## Rb₂AuInBr₆ [Fm3̄m, no. 225], at the lattice parameters of Rb₂AuInI₆
DFT (PBE) results
Br-site bond length averaged over the 2 nearest neighbours: 2.980 Å